Simulation summary

Ru(CH3)Cp(CO)2 adsorbed on Ru(0001) precovered with 1.9 (Cp) per nm² (1.59 nm² cell) was studied in rev-vdW-DF2 (remark: this method missed its lab check on clean surfaces), where its adsorption energy E_ads (negative = bound) equals -2.86 eV.
Within LAK ΔSCF on r2SCAN geometries, an In atom (neighbours O at 2.05, 2.06, 2.15, 2.15 and 2.24 Å; nearest metal In at 3.20 Å; 2.44 Å from the defect) at an O vacancy (charge +2; the missing O was bonded to 2 In and 2 Zn; nearest metals Zn at 2.3 Å, In at 2.4 Å, In at 2.4 Å, Zn at 2.7 Å and In at 3.8 Å) in amorphous oxide of In and Zn in the atomic ratio 5:1 (remark: not checked against measurements; a learned potential made the glass; without the cell's charged background, about 0.2 eV higher per unit of positive charge) is found to have an In 3d chemical shift in binding energy, referenced to the average of all In sites in the defect-free film of 0.40 eV.
A complex of a N substitutional on O and a Sr substitutional on Hf in ordered Hf0.5Zr0.5O2 (Pc, No. 7) (ordered alloy, ground-state structure in each charge state) was studied in r2SCAN meta-GGA (remark: the supercell may bias an open shell's anisotropy; not checked against measurements), where its strain derivative of the formation energy in charge state 0 under tensile biaxial strain in the (001) plane equals -231 meV/% and its formation energy change per unit tensile strain under [100] uniaxial stress, defect charge 0 equals -97 meV/%.
aqueous Si-N scission with H3PO4 as the etching species (SiF3-NHCH3 cluster for SiCN) (explicit solvation by 3 further H2O, 1 mol dm⁻³ etchant, by an associative mechanism) was studied in ωB97M-V/SMD//B3LYP-D4 (remark: this method missed its lab check; the change with temperature is unreliable; ωB97M-V's Si-N barriers are far below those from measured etch rates), where its Gibbs energy of activation at 80 °C taken as the largest increase from the reactants or any preceding minimum equals 63.0 kJ mol⁻¹, its log₁₀(k_TST/s⁻¹) per bond (80 °C, [etchant] = 1 M) equals 3.6, its Gibbs energy of activation at 160 °C taken as the largest increase from the reactants or any preceding minimum equals 61.1 kJ mol⁻¹ and its log₁₀(k_TST/s⁻¹) per bond (160 °C, [etchant] = 1 M) equals 5.6.
Within HSE06 hybrid DFT, Mg-on-Hf substitutional defect near the amorphous HfO2/amorphous InGaZn4O7 heterointerface (0.7 Å from interface 1 in a-HfO2, coordinated by 5 O) (remark: one site in one model; this method missed its lab check) is found to have an isotropic 17O hyperfine splitting constant of the atom bearing the most spin density, in the -1 charge state of -38.5 MHz.
Within rev-vdW-DF2, the reaction COH* → CO* + H* on Al/Cu-terminated η2-CuAl(001) (axes b < c < a) is found to have an oxygen-hydrogen distance in the activated complex (bond being broken) of 1.37 Å, an abs(ν_imag) at the TS, rigid slab of 1268 1/cm, a net charge on the adsorbate at the saddle point (Bader partitioning) of -1.94 e and a ΔZPE‡ (forward) of -0.17 eV.
R3m-phase InGaZnO4 doped on the Zn site at B/(B + Zn) = 25 at.% (3.1×10²¹ B atoms/cm³) (periodically doped crystal, Ga and Zn segregated by layer, neutral dopants in a Cs configuration, cell held at the pristine r2SCAN size and shape, no spin-orbit interaction) was studied in TASK on r2SCAN geometries (remark: not checked against measurements; the host is distorted throughout the cell; another form is close in energy, and other methods may prefer it), where its Fermi level position above the CBM equals 1.831 eV.
Within binary-encounter-Bethe (BEB) theory on G0W0 levels//ωB97X-D3(BJ), gaseous Rh(C5Me5)(CO)2 (name: dicarbonyl(pentamethylcyclopentadienyl)rhodium) (remark: not checked against measurements) is found to have an ionization rate constant Kiz for Maxwellian electrons at Te = 2 eV of 1.8e-15 m³/s, an ionization rate constant Kiz for Maxwellian electrons at Te = 3 eV of 1.1e-14 m³/s, an ionization rate constant Kiz for Maxwellian electrons at Te = 5 eV of 5.8e-14 m³/s and an ionization rate constant Kiz for Maxwellian electrons at Te = 10 eV of 2.8e-13 m³/s.